With ωB97M-V/SMD//B3LYP-D4, we obtain for the aqueous SiF3-OSi(OH)3 + HF reaction (Si–O cleavage, SiO2 cluster model) (1 extra explicit H2O, 1 M etchant, associative mechanism) (remark: this method missed its lab check) an electronic energy ΔE of the prereaction complex referenced to the free reactants of -27.9 kJ mol⁻¹, an electronic energy ΔE of transition state 1 (hydrogen transfer and Si–F bond formation) referenced to the free reactants of -15.0 kJ mol⁻¹, an Eel(INT1, adduct) − Eel(separated reactants) of -38.5 kJ mol⁻¹, a relative electronic energy of TS2 (H transfer, separated reactants as zero) of -21.6 kJ mol⁻¹ and a relative electronic energy of the product complex (separated reactants set to zero) of -26.8 kJ mol⁻¹.

With ωB97M-V/SMD//B3LYP-D4, we obtain for the Si–N scission reaction between F⁻ and a water-solvated silicon nitride cluster (SiF3-NHSi(OH)3) (3 added explicit waters, c(etchant) = 1 mol/L, along the associative path) (remark: this method missed its lab check) an electronic energy ΔE of the prereaction complex referenced to the free reactants of -62.6 kJ mol⁻¹, an electronic energy ΔE of the first TS (formation of the silicon-fluorine bond) with the isolated reactants as zero of -56.6 kJ mol⁻¹, an Eel(INT1, adduct) − Eel(separated reactants) of -120.9 kJ mol⁻¹, a TS2 electronic energy referenced to the free reactants (Si-O bond-forming step) of -87.0 kJ mol⁻¹, an E_elec rel. to isolated reactants (2nd intermediate, adduct) of -93.2 kJ mol⁻¹ and a TS3 electronic energy relative to the sum of the isolated reactant energies (2-fold H transfer) of -72.8 kJ mol⁻¹.

With ωB97M-V/SMD//B3LYP-D4, we obtain for bond-breaking attack by aqueous F⁻ on the Si–O bond of the Ga-silicate model cluster SiF3–OGa(OH)2(H2O) (3 added explicit waters, c(etchant) = 1 mol/L, along the associative path) (remark: this method missed its lab check; includes the metal's uptake of water; the metal may hold too few waters; forms with a further bridge, which can be much lower, were left out) an electronic energy ΔE of the prereaction complex referenced to the free reactants of -77.9 kJ mol⁻¹, an electronic energy ΔE of the first TS (formation of the silicon-fluorine bond) with the isolated reactants as zero of -75.2 kJ mol⁻¹, an Eel(INT1, adduct) − Eel(separated reactants) of -117.3 kJ mol⁻¹, a relative electronic energy of TS2 (H transfer, separated reactants as zero) of -96.3 kJ mol⁻¹, an E_elec rel. to isolated reactants (2nd intermediate, adduct) of -111.5 kJ mol⁻¹ and an electronic energy of TS3 (Si–O bond formation) relative to separated reactants of -95.7 kJ mol⁻¹.

Calculations on Si–Si bond cleavage in the silicon cluster model SiH3-SiH3 by OH⁻ in aqueous solution (6 added explicit waters, c(etchant) = 1 mol/L, along the associative path) with ωB97M-V/SMD//B3LYP-D4 (remark: this method missed its lab check) yield an electronic energy ΔE of the prereaction complex referenced to the free reactants of -15.4 kJ mol⁻¹, an electronic energy ΔE of transition state 1 (hydrogen transfer and Si–O bond formation) referenced to the free reactants of -2.4 kJ mol⁻¹, an Eel(INT1, adduct) − Eel(separated reactants) of -18.2 kJ mol⁻¹, an electronic energy of TS2 (Si–Si bond cleavage) relative to separated reactants of -9.8 kJ mol⁻¹, an electronic energy of IM2 (bond cleaved, new group attached to the centre) with respect to the isolated reactants of -27.9 kJ mol⁻¹ and an electronic energy of TS3 (H transfer) relative to the separated reactants of -17.9 kJ mol⁻¹.

With ωB97M-V/SMD//B3LYP-D4, we obtain for aqueous-phase Hf–N bond scission by F⁻ in the model cluster HfF3-NHHf(OH)3 for the oxidised surface of hafnium nitride (pathway with the entering group first bound to the metal, at 1 M etchant with 3 more explicit waters) (remark: this method missed its lab check; includes the metal's uptake of water; the metal may hold too few waters; forms with a further bridge, which can be much lower, were left out) an electronic energy ΔE of the prereaction complex referenced to the free reactants of -264.1 kJ mol⁻¹, an electronic energy ΔE of the first TS (formation of the hafnium-fluorine bond) with the isolated reactants as zero of -244.8 kJ mol⁻¹, an electronic energy ΔE of the intact-bond intermediate with a new non-aqua ligand on the metal, measured from the isolated reactants of -326.2 kJ mol⁻¹, an electronic energy ΔE of the second TS (rupture of the Hf–N bond) measured from the separated reactants of -243.4 kJ mol⁻¹ and a relative electronic energy of the product complex (separated reactants set to zero) of -348.9 kJ mol⁻¹.

Calculations on Si–N bond scission by NH4⁺/HF2⁻ in water for the Si(NHSiH3)2(NH2)-NHSiH3 cluster model of silicon nitride (with 3 extra water molecules treated explicitly, 1 mol L⁻¹ preassembled etchant, via an associative pathway) with ωB97M-V/SMD//B3LYP-D4 (remark: this method missed its lab check) yield an electronic energy ΔE of the prereaction complex referenced to the free reactants of -62.5 kJ mol⁻¹, an electronic energy ΔE of the first TS (formation of the silicon-fluorine bond) with the isolated reactants as zero of -52.0 kJ mol⁻¹, an Eel(INT1, adduct) − Eel(separated reactants) of -114.0 kJ mol⁻¹, a relative electronic energy of TS2 (H transfer, separated reactants as zero) of -75.0 kJ mol⁻¹, an E_elec rel. to isolated reactants (2nd intermediate, adduct) of -82.5 kJ mol⁻¹ and an electronic energy of TS3 (H transfer) relative to the separated reactants of -58.2 kJ mol⁻¹.

With ωB97M-V/SMD//B3LYP-D4, we obtain for hydrolytic cleavage of the silicon–oxygen bond of the low-k organosilicate model compound Si(CH3)3-OH by H3O⁺ in aqueous acid (direct mechanism with no adduct intermediate, 3 additional explicit waters, etchant concentration 1 mol/L) (remark: this method missed its lab check; probably too high, as the hydronium must stay beside the bond) an electronic energy ΔE of the prereaction complex referenced to the free reactants of -34.9 kJ mol⁻¹ and an electronic energy of the transition state relative to the separated reactants (Si-O forms and Si-O breaks) of 19.7 kJ/mol.

With ωB97M-V/SMD//B3LYP-D4, we obtain for the aqueous HO2⁻ etch step that breaks the Si-O bond of the SiO2 model cluster Si(OSiH3)3-OSiH3 but not the etchant's O-O bond (3 added explicit waters, c(etchant) = 1 mol/L, along the associative path) (remark: this method missed its lab check) an electronic energy ΔE of the prereaction complex referenced to the free reactants of -31.9 kJ mol⁻¹, an electronic energy ΔE of the first TS (formation of the silicon-oxygen bond) with the isolated reactants as zero of -36.0 kJ mol⁻¹, an adduct-intermediate electronic energy measured from the reactants at infinite separation of -78.3 kJ mol⁻¹, an electronic energy of TS2 (Si-O bond cleavage and H transfer) relative to the separated reactants of -23.2 kJ mol⁻¹ and a relative electronic energy of the product complex (separated reactants set to zero) of -50.2 kJ mol⁻¹.

With ωB97M-V/SMD//B3LYP-D4, we obtain for the aqueous oxidation of the Ge-H bond of GeH2(GeH3)-H (a cluster model of germanium) by peracetic acid with HF (3 extra explicit H2O, preassociated etchant at 1 mol/L, concerted oxidation) (remark: this method missed its lab check) an electronic energy ΔE of the prereaction complex referenced to the free reactants of -21.9 kJ mol⁻¹ and a relative electronic energy of the product complex (separated reactants set to zero) of -427.2 kJ mol⁻¹.

With ωB97M-V/SMD//B3LYP-D4, we obtain for acid hydrolysis of the Si–Ge bond in the SiGe cluster model SiH3-GeH3 by aqueous H3O⁺ (direct mechanism with no adduct intermediate, 3 additional explicit waters, etchant concentration 1 mol/L) (remark: this method missed its lab check; probably too high, as the hydronium must stay beside the bond) an electronic energy ΔE of the prereaction complex referenced to the free reactants of -19.8 kJ mol⁻¹, a ΔEel of the TS relative to the separated reactants, concerted Si-O formation, Si-Ge breaking and 2 H transfers of 108.0 kJ mol⁻¹ and a relative electronic energy of the product complex (separated reactants set to zero) of -65.2 kJ mol⁻¹.

With ωB97M-V/SMD//B3LYP-D4, we obtain for the splitting of the Zr–N bond of ZrF3-NH2 (a molecular model of the oxidised surface of zirconium nitride) on reaction with HCl in water (via initial addition of the incoming ligand to the metal, 1 M etchant as a preformed complex, 3 added explicit waters) (remark: this method missed its lab check; includes the metal's uptake of water; the metal may hold too few waters) an electronic energy ΔE of the prereaction complex referenced to the free reactants of -250.2 kJ mol⁻¹, an electronic energy ΔE of the first TS (formation of the zirconium-chlorine bond) with the isolated reactants as zero of -219.9 kJ mol⁻¹, an electronic energy ΔE of the intact-bond intermediate with a new non-aqua ligand on the metal, measured from the isolated reactants of -228.4 kJ mol⁻¹, an electronic energy of TS2 (Zr-N bond cleavage and H transfer) relative to the separated reactants of -194.6 kJ mol⁻¹ and a relative electronic energy of the product complex (separated reactants set to zero) of -244.8 kJ mol⁻¹.

With ωB97M-V/SMD//B3LYP-D4, we obtain for the aqueous AlF2(H2O)-NHAl(OH)2(H2O) + HF reaction (Al–N cleavage, AlN cluster model) (pathway with the entering group first bound to the metal, at 1 M etchant with 3 more explicit waters) (remark: this method missed its lab check; includes the metal's uptake of water; the metal may hold too few waters; forms with a further bridge, which can be much lower, were left out) an electronic energy ΔE of the prereaction complex referenced to the free reactants of -97.9 kJ mol⁻¹, an electronic energy ΔE of the first TS (formation of the aluminum-fluorine bond) with the isolated reactants as zero of -74.9 kJ mol⁻¹, an electronic energy ΔE of the intact-bond intermediate with a new non-aqua ligand on the metal, measured from the isolated reactants of -134.3 kJ mol⁻¹, an electronic energy of TS2 (Al-N bond cleavage and H transfer) relative to the separated reactants of -67.7 kJ mol⁻¹ and a relative electronic energy of the product complex (separated reactants set to zero) of -184.8 kJ mol⁻¹.

Calculations on the aqueous cleavage of the Si-O bond of Si(C(CH3)3)(CH3)2-OSiH3 (a cluster model of a silylated oxide or low-k film) by acid hydrolysis with H3O⁺ (direct mechanism with no adduct intermediate, 3 additional explicit waters, etchant concentration 1 mol/L) with ωB97M-V/SMD//B3LYP-D4 (remark: this method missed its lab check; probably too high, as the hydronium must stay beside the bond) yield an electronic energy ΔE of the prereaction complex referenced to the free reactants of -32.2 kJ mol⁻¹, an electronic energy of the transition state relative to the separated reactants (Si-O forms, Si-O breaks and H transfer) of 43.5 kJ/mol and a relative electronic energy of the product complex (separated reactants set to zero) of -17.7 kJ mol⁻¹.

Calculations on the aqueous oxidation of the Si-B bond of SiH2(OH)-BH3⁻ (a cluster model of boron-doped silicon) by H2O2 with F⁻ (3 further explicit waters, etchant at 1 mol/L, its parts already together, one-step oxidation) with ωB97M-V/SMD//B3LYP-D4 (remark: this method missed its lab check; continuum solvation is poor at so high a charge) yield an electronic energy ΔE of the prereaction complex referenced to the free reactants of -33.2 kJ mol⁻¹, an electronic energy of the transition state relative to the separated reactants (Si-O forms, B-O forms, Si-B breaks, O-O breaks and H transfer) of 89.0 kJ/mol and a relative electronic energy of the product complex (separated reactants set to zero) of -525.7 kJ mol⁻¹.

With ωB97M-V/SMD//B3LYP-D4, we obtain for aqueous-phase scission of the silicon–oxygen bond in Si(OSiH3)(OH)2-OSiH3 (a molecular model for SiO2) by the HF2⁻ ion (4 added explicit waters, c(etchant) = 1 mol/L, along the associative path) (remark: this method missed its lab check) an electronic energy ΔE of the prereaction complex referenced to the free reactants of -47.5 kJ mol⁻¹, an electronic energy ΔE of transition state 1 (hydrogen transfer and Si–F bond formation) referenced to the free reactants of -37.8 kJ mol⁻¹, an Eel(INT1, adduct) − Eel(separated reactants) of -46.2 kJ mol⁻¹, a relative electronic energy of TS2 (H transfer, separated reactants as zero) of -42.1 kJ mol⁻¹, an E_elec rel. to isolated reactants (2nd intermediate, adduct) of -40.4 kJ mol⁻¹ and an electronic energy of TS3 (Si-O bond cleavage) relative to the separated reactants of -38.3 kJ mol⁻¹.